Simulation summary

ScPtAl (space group P$\bar{6}$2m, No. 189)
functional: PET-MAD-S 1.6 (machine-learned potential)
lowest optical phonon frequency at Γ (imaginary shown as negative): 95.64 1/cm

Zn3CdIn2P2N8 (space group P1)
functional: PET-MAD-S 1.6 (machine-learned potential)
lowest optical phonon frequency at Γ (imaginary shown as negative): 96.16 1/cm

SrPtGe2 (space group R-3m)
functional: MACE-MPA-0 (machine-learned potential)
lowest optical phonon frequency at Γ (imaginary shown as negative): 77.18 1/cm

NaBiSn$_2$O$_6$ (space group R3, No. 146)
functional: HSE03+SOC
lowest optical phonon frequency at Γ (imaginary shown as negative): 114.6 1/cm

cubic Hf3N4 (space group I-43d), -1.5% uniaxial strain along [110]
functional: HSE06 hybrid DFT
lowest optical phonon frequency at Γ (imaginary shown as negative): 95.92 1/cm

Zr$_3$Au$_6$Fe$_2$Co (space group C2/m, No. 12)
functional: DFT (PBEsol)
lowest optical phonon frequency at Γ (imaginary shown as negative): 51.02 1/cm

PSCl (space group P3m1, No. 156)
functional: HSE06+D3(BJ)
lowest optical phonon frequency at Γ (imaginary shown as negative): -28.50 1/cm

BeCu$_2$SnTe$_4$ (space group I$\bar{4}$, No. 82), -1.6% axial strain in the [100] direction
functional: DFT (PBEsol)
lowest optical phonon frequency at Γ (imaginary shown as negative): 55.14 1/cm

Ir$_4$Ga$_4$AlB (space group C2/m, No. 12)
functional: r2SCAN meta-GGA
lowest optical phonon frequency at Γ (imaginary shown as negative): 40.35 1/cm

Mg$_2$ZrN$_2$ (space group P$\bar{3}$m1, No. 164)
functional: SG4
lowest optical phonon frequency at Γ (imaginary shown as negative): 173.4 1/cm

InGaAsP (space group P$\bar{4}$m2, No. 115), -1.5% axial strain in the [001] direction
functional: PET-OMat-S (machine-learned potential)
lowest optical phonon frequency at Γ (imaginary shown as negative): 51.38 1/cm

ScZnIn (space group F$\bar{4}$3m, No. 216)
functional: HSE12s
lowest optical phonon frequency at Γ (imaginary shown as negative): 167.0 1/cm

Ga$_2$SeTe$_2$ (space group Imm2, No. 44), +1% equibiaxial strain in (001)
functional: r2SCAN meta-GGA
lowest optical phonon frequency at Γ (imaginary shown as negative): 50.80 1/cm
mean electronic dielectric constant ε$_∞$: 8.169
long-wavelength index of refraction (isotropic average): 2.858

PdZn$_3$N (space group Pm$\bar{3}$m, No. 221)
functional: DFT (PBEsol)
remark: doubtful: two programs disagree under PBEsol
lowest optical phonon frequency at Γ (imaginary shown as negative): -69.06 1/cm

TiPtCu$_4$ (space group F$\bar{4}$3m, No. 216), [110], [001] shear strain component = +1.5%
functional: PET-OMat-S (machine-learned potential)
lowest optical phonon frequency at Γ (imaginary shown as negative): 70.24 1/cm

ZnSiS3 (space group R-3)
functional: r2SCAN meta-GGA
lowest optical phonon frequency at Γ (imaginary shown as negative): 70.49 1/cm
mean electronic dielectric constant ε$_∞$: 6.607
long-wavelength index of refraction (isotropic average): 2.570
Δn (n$_e$ − n$_o$): -0.430